Computed values

S substituting for Cu at the Σ5 (310)[001] symmetric tilt grain boundary in θ-CuAl2, 2.2 solute atoms per nm² / r2SCAN + Landauer transport (remark: this method missed its lab check on pure metals' clean boundaries; may include another fault beside the boundary; the solute changed the boundary's structure; may not be converged) / specific resistance added to the clean boundary's 0.322 fΩ m² / specific resistance 0.824 fΩ m² / mean electron reflection probability 43.2 % / Landauer conductance per area 0.5243 ×10¹⁵ S/m²
hcp Ru (11$\bar{2}$4)[1$\bar{1}$00] symmetrical tilt grain boundary containing S, interstitial, 3.1 solute atoms/nm² / PBEsol + Landauer transport (remark: the same calculation in r2SCAN missed its lab check on pure metals' clean boundaries; may not be converged) / specific resistance added to the clean boundary's -0.118 fΩ m² / specific resistance 0.623 fΩ m² / mean electron reflection probability 52.2 % / Landauer conductance per area 0.8372 ×10¹⁵ S/m²
Co substitutionals on Ti sites at the (131) TB in C54 TiSi$_2$, 1.37 solute atoms per nm², axes named a < b < c / PBEsol + Landauer transport (remark: the same calculation in r2SCAN missed its lab check on pure metals' clean boundaries; may not be converged) / specific resistance added to the clean boundary's 0.080 fΩ m² / specific resistance 2.00 fΩ m² / mean electron reflection probability 55.5 % / Landauer conductance per area 0.2776 ×10¹⁵ S/m²
Ag at the Σ13 (431)[-111] symmetric tilt grain boundary in bcc Mo, substituting for Mo, 0.99 solute atoms per nm² / LAK + Landauer transport (remark: the same calculation in r2SCAN missed its lab check on pure metals' clean boundaries; may not be converged) / specific resistance added to the clean boundary's 0.029 fΩ m² / specific resistance 0.892 fΩ m² / mean electron reflection probability 50.4 % / Landauer conductance per area 0.5654 ×10¹⁵ S/m²
H at the Σ7 (321)[-111] symmetric tilt grain boundary in fcc Ir, interstitial, 3.62 solute atoms per nm² / r2SCAN + Landauer transport (remark: this method missed its lab check on pure metals' clean boundaries; may not be converged) / specific resistance added to the clean boundary's -0.054 fΩ m² / specific resistance 0.701 fΩ m² / mean electron reflection probability 58.4 % / Landauer conductance per area 0.8335 ×10¹⁵ S/m²
L12 Al$_3$Sc Σ5 (310)[001] symmetric tilt boundary with Mg replacing Al, 0.95 solutes per nm² of boundary / PBEsol + Landauer transport (remark: the same calculation in r2SCAN missed its lab check on pure metals' clean boundaries; may not be converged) / specific resistance added to the clean boundary's 0 fΩ m² / specific resistance 1.76 fΩ m² / mean electron reflection probability 50.5 % / Landauer conductance per area 0.2877 ×10¹⁵ S/m²
silicon at the Σ11 [1$\bar{1}$0](113) symmetrical tilt grain boundary in body-centered cubic tungsten, substitutional at W site, 3.0 solute atoms/nm² / r2SCAN + Landauer transport (remark: this method missed its lab check on pure metals' clean boundaries; the functionals differ widely on the added resistance; may not be converged) / specific resistance added to the clean boundary's 0.33 fΩ m² / specific resistance 1.67 fΩ m² / mean electron reflection probability 58.9 % / Landauer conductance per area 0.3522 ×10¹⁵ S/m²
W at the Σ11 (332)[1$\bar{1}$0] symmetric tilt grain boundary in fcc Cu, substitutional at Cu site, 3.34 solute atoms/nm² / PBEsol + Landauer transport (remark: the same calculation in r2SCAN missed its lab check on pure metals' clean boundaries; may not be converged) / specific resistance added to the clean boundary's 0.395 fΩ m² / specific resistance 0.577 fΩ m² / mean electron reflection probability 39.3 % / Landauer conductance per area 0.6812 ×10¹⁵ S/m²
W-doped Σ3 (111)[1$\bar{1}$0] coherent twin grain boundary of fcc Rh, substitutional at Rh site, 5.33 solute atoms/nm² / r2SCAN + Landauer transport (remark: this method missed its lab check on pure metals' clean boundaries; may not be converged) / specific resistance added to the clean boundary's 0.258 fΩ m² / specific resistance 0.331 fΩ m² / mean electron reflection probability 42.3 % / Landauer conductance per area 1.277 ×10¹⁵ S/m²
Zn substituting for Al at the Σ3 (111)[1-10] symmetric tilt grain boundary in CsCl-type RuAl, 6.49 solute atoms per nm² / LAK + Landauer transport (remark: the same calculation in r2SCAN missed its lab check on pure metals' clean boundaries; may not be converged) / specific resistance added to the clean boundary's -0.18 fΩ m² / specific resistance 1.34 fΩ m² / mean electron reflection probability 65.1 % / Landauer conductance per area 0.4837 ×10¹⁵ S/m²
Zn at the Σ11 (113)[1$\bar{1}$0] symmetric tilt grain boundary in fcc Al, substitutional at Al site, 7.56 solute atoms/nm² / PBEsol + Landauer transport (remark: the same calculation in r2SCAN missed its lab check on pure metals' clean boundaries; may not be converged) / specific resistance added to the clean boundary's 0.063 fΩ m² / specific resistance 0.353 fΩ m² / mean electron reflection probability 34.9 % / Landauer conductance per area 0.9878 ×10¹⁵ S/m²
Ta substituting for Ni at the Σ3 (111)[1-10] symmetric tilt grain boundary in CsCl-type NiAl, 1.76 solute atoms per nm² / PBEsol + Landauer transport (remark: the same calculation in r2SCAN missed its lab check on pure metals' clean boundaries; may not be converged) / specific resistance added to the clean boundary's 0.724 fΩ m² / specific resistance 1.40 fΩ m² / mean electron reflection probability 60.3 % / Landauer conductance per area 0.4299 ×10¹⁵ S/m²